Computed values

1. ZnGaSn2 (R3m): r2SCAN meta-GGA formation energy from the elements 0.15 eV/atom
2. RhSbAs (P21/c): r2SCAN meta-GGA main component Vzz of the EFG tensor at As -13.6 ×10²¹ V/m², ηQ(As) 0.73, magnitude of e²qQ/h at the As site 102 MHz, As NQR frequency ν_NQR (highest line) 55.5 MHz
3. Pb2PaVO6 (P21/c, No. 14): r2SCAN meta-GGA avg. spin mag. moment per V (own + induced) 2 μB
4. La6As5Te (C2/m): r2SCAN+rVV10 Re εr at 633 nm wavelength 9.8, imaginary relative permittivity (2nk) at 633 nm 8.2
5. Pd8PtAl2 (C2/m, No. 12): r2SCAN meta-GGA (ρλ)_max (worst transport axis) 19.9 ×10⁻¹⁶ Ω m²
6. BaAgI3 (C2/m, No. 12): r2SCAN+rVV10 energy separation ΔE to the next valence band 0.22 eV
7. Ba2MgAg6In (C2/m, No. 12): r2SCAN meta-GGA 400–700 nm absorption cross section per volume of a sphere in water in the small-particle limit 40 μm²/μm³, 700–1350 nm absorption cross section per volume of a sphere in water in the small-particle limit 4.6 μm²/μm³
8. Tl3Sc3ZrTe8 (R-3m): r2SCAN+rVV10 Fermi-level DOS including spin-orbit effects 0.03 per eV per atom
9. K3IrO4 (I4/mmm): r2SCAN meta-GGA formation energy from the elements -1.39 eV/atom
10. BaMn2P2 (I4/mmm, No. 139): r2SCAN shifted to the HSE06 gap computed absorption onset energy minus bandgap 0.19 eV, direct-transition absorption onset at α = 10 × 10⁴ cm⁻¹ 1.91 eV, α at 589 nm (direct transitions only) 19 per μm, limiting efficiency of a 0.5-micrometre-thick solar cell based on the direct absorption spectrum 26.1 %
11. Fe2RuSi (F-43m): r2SCAN meta-GGA elastic tensor component C11 313 GPa, elastic tensor component C12 189 GPa, elastic tensor component C44 127 GPa
12. C11H10ClN3O (P-1, No. 2): HSE06 hybrid DFT computed minimum direct band gap 4.38 eV, computed SOC-corrected band gap 4.37 eV
13. Hf3RuGa3 (Cmcm): r2SCAN meta-GGA main component Vzz of the EFG tensor at Ru 5.51 ×10²¹ V/m², ηQ(Ru) 0.75, magnitude of e²qQ/h at the Ru site 61.3 MHz, Ru NQR frequency ν_NQR (highest line) 16.9 MHz
14. La5AuSn2 (Pbam, No. 55): r2SCAN meta-GGA imaginary dielectric function ε2 (interband only) at 0.5 eV 62, imaginary dielectric function ε2 (interband only) at 0.75 eV 47, imaginary dielectric function ε2 (interband only) at 1 eV 30, imaginary dielectric function ε2 (interband only) at 1.25 eV 28, imaginary dielectric function ε2 (interband only) at 1.5 eV 23, imaginary dielectric function ε2 (interband only) at 2 eV 16
15. Sc2Si3 (Fdd2, No. 43): r2SCAN meta-GGA elastic tensor component C44 48.0 GPa, elastic tensor component C55 50.9 GPa, elastic tensor component C66 63.2 GPa
16. NbPdP (Pnma, No. 62): r2SCAN meta-GGA imaginary dielectric function ε2 (interband only) at 3 eV 15, imaginary dielectric function ε2 (interband only) at 5 eV 9.6
17. Ba2Au4AlSi3 (P-4m2, No. 115): r2SCAN meta-GGA g(EF) 0.38 per eV per atom
18. beta-zinc orthophosphate: r2SCAN meta-GGA elastic tensor component C11 124 GPa, elastic tensor component C12 78.5 GPa, elastic tensor component C13 54.2 GPa, elastic tensor component C22 170 GPa, elastic tensor component C23 87.7 GPa, elastic tensor component C33 108 GPa
19. ordered Ba0.2Ca0.8Pd (P4/mmm, No. 123): r2SCAN meta-GGA (remark: metallic, and in good metals electrons carry most of the heat) ratio of bulk to shear moduli (K/G) 2.58, longitudinal speed of sound 3.75 km s⁻¹, transverse speed of sound 1.90 km s⁻¹, Debye sound velocity vD 2.12 km s⁻¹, θD 223 K, glass limit of κ_lat 0.52 W m-1 K-1
20. CaAg2F8 (P4/mcc, No. 124): r2SCAN meta-GGA main component Vzz of the EFG tensor at Ag -21.6 ×10²¹ V/m², ηQ(Ag) 0.12, main component Vzz of the EFG tensor at Ca 0.36 ×10²¹ V/m², ηQ(Ca) 0.00, magnitude of e²qQ/h at the Ca site 0.358 MHz, Ca NQR frequency ν_NQR (highest line) 0.077 MHz
21. Ti2WGa (P4/mmm, No. 123): r2SCAN meta-GGA formation energy from the elements -0.35 eV/atom
22. Sr3Ga2GeSi (Imm2, No. 44): r2SCAN meta-GGA imaginary dielectric function ε2 (interband only) at 0.5 eV 3.4, imaginary dielectric function ε2 (interband only) at 0.75 eV 3.9, imaginary dielectric function ε2 (interband only) at 1 eV 10, imaginary dielectric function ε2 (interband only) at 1.25 eV 10, imaginary dielectric function ε2 (interband only) at 1.5 eV 9.8, imaginary dielectric function ε2 (interband only) at 2 eV 13
23. Cr3W(PO4)6 (P1, No. 1): r2SCAN+U occupation n_2p per O atom 5.0, DOS-weighted average of E − E_VBM over occupied O 2p states -3.45 eV
24. Cr4ZnC2As (P-6m2): r2SCAN meta-GGA B0 133 GPa
25. KAgPuSeS2 (P21/m): r2SCAN+rVV10 volume 26.0 A^3/atom
26. Hg3ZrSe2Br6 (P-3m1): r2SCAN+rVV10 NN Hg–Se separation 2.54 angstrom, NN Zr–Br separation 2.62 angstrom
27. thorium monosilicide (Pnma, No. 62): r2SCAN meta-GGA avg. Bader charge (Th) 1.33 e, avg. Bader charge (Si) -1.33 e
28. ZrCo2Zn20 (Fd-3m, No. 227): r2SCAN meta-GGA average volume of zirconium atoms by Bader partitioning 15.3 Å^3, average volume of cobalt atoms by Bader partitioning 12.5 Å^3, average volume of zinc atoms by Bader partitioning 14.0 Å^3
29. VFe6Si5 (Immm): r2SCAN meta-GGA B0 246 GPa
30. Cs2InCrCl6 (Fm-3m, No. 225): r2SCAN+U+rVV10 NN Cr–Cl separation 2.38 angstrom, NN In–Cl separation 2.88 angstrom, NN Cs–Cl separation 3.73 angstrom
31. Ca3CuGa3Sn2 (P-62m, No. 189): r2SCAN meta-GGA Re εr at 633 nm wavelength -11, imaginary relative permittivity (2nk) at 633 nm 31
32. Bi2Po2S (R-3m, No. 166): r2SCAN+rVV10 volume 33.0 A^3/atom